SrCa2Zn2Ga2 (R-3m)
functional: DFT-r2SCAN
single-crystal elastic constant C11: 92.5 GPa
single-crystal elastic constant C12: 19.5 GPa
single-crystal elastic constant C13: 22.0 GPa
single-crystal elastic constant C33: 32.9 GPa
single-crystal elastic constant C44: 27.1 GPa
single-crystal elastic constant C14: 2.5 GPa

CsTl2GaF6 (R-3m)
functional: DFT-r2SCAN
electron band mass: 0.63 m₀

K2InPuO6 (Fm-3m)
functional: r2SCAN+U
number of electrons in occupied 6d states per Pu atom: 1.7
centre of gravity of the occupied Pu 6d states with respect to the top of the valence band: -2.96 eV
number of electrons in occupied 5f states per Pu atom: 4.7
centre of gravity of the occupied Pu 5f states with respect to the top of the valence band: -1.92 eV
number of electrons in occupied 2p states per O atom: 4.7
centre of gravity of the occupied O 2p states with respect to the top of the valence band: -1.85 eV

iridarsenite (IrAs2) (P21/c)
functional: DFT-r2SCAN
electron band mass: 1.30 m₀

LaTiO3 (R-3c)
functional: r2SCAN+U
B/G ratio: 2.60
longitudinal speed of sound: 6.58 km s⁻¹
transverse wave speed cT: 3.32 km s⁻¹
mean acoustic wave velocity: 3.72 km s⁻¹
Debye temperature: 477 K
minimum phonon thermal conductivity: 1.4 W/m-K

Sc7Sn (Fm-3m)
functional: DFT-r2SCAN
plasma energy ħω_p: 1.85 eV
rms electron group velocity at EF: 2.20 ×10⁵ m/s
ρ0λ product: 33.2 ×10⁻¹⁶ Ω m²

Tb2CBrCl (P3m1)
functional: r2SCAN+rVV10
nearest-neighbour bond length d(Tb–C): 2.54 Å
nearest-neighbour bond length d(Tb–Cl): 2.76 Å
nearest-neighbour bond length d(Tb–Br): 2.90 Å

SrPd4Al6 (P-6m2)
functional: DFT-r2SCAN
bare Drude plasma energy: 5.11 eV
minimum unscreened plasma energy over polarizations: 3.83 eV
lowest plasmon energy: 2.94 eV
width of the transparency window above the plasmon: 0.00 eV
−ε1/ε2 at 633 nm: 0.88
solar absorptivity of the opaque material: 30 %

CaHgSiO4·H2O (Cc)
functional: DFT-r2SCAN
atomic volume: 12 Å³/atom

Na6PdF12 (P-1)
functional: r2SCAN shifted to the HSE06 gap
theoretical optical absorption onset relative to Eg: 0.01 eV
optical absorption edge at 10 μm⁻¹ (direct transitions only): 2.31 eV
direct absorption coefficient at 589 nm: 0.00 per μm
theoretical maximum power conversion efficiency of a 0.5 μm thick solar cell from direct absorption: 17.6 %

TiV4Al5 (P4/mmm)
functional: DFT-r2SCAN
volume dependence of the magnetic moment, ∂ln m/∂ln V: 4.21
bulk modulus B: 114 GPa

ScPtIn2 (Cmcm)
functional: DFT-r2SCAN
DOS at the Fermi level: 0.41 per eV per atom

Rb2La2CeO6 (C2/m)
functional: r2SCAN shifted to the HSE06 gap
n(589 nm, E ⊥ ab): 1.74
nb(589 nm): 1.89
refractive index at 589 nm for light polarized along a: 1.89

Hf3Co8Zn (R3m)
functional: DFT-r2SCAN
number of electrons in occupied 5d states per Hf atom: 3.3
occupied Hf 5d band centre relative to EF: -2.82 eV
number of electrons in occupied 3d states per Co atom: 7.8
occupied Co 3d band centre relative to EF: -2.54 eV
number of electrons in occupied 3d states per Zn atom: 9.9
occupied Zn 3d band centre relative to EF: -7.45 eV

KTl2VSe4 (I-42m)
functional: r2SCAN+rVV10
B/G ratio: 3.30
longitudinal speed of sound: 2.44 km s⁻¹
transverse wave speed cT: 1.13 km s⁻¹
mean acoustic wave velocity: 1.28 km s⁻¹
Debye temperature: 124 K
minimum phonon thermal conductivity: 0.28 W/m-K

ScRu2Si (Fm-3m)
functional: DFT-r2SCAN
interband imaginary permittivity ε″ at 3 eV: 7.0
interband imaginary permittivity ε″ at 5 eV: 24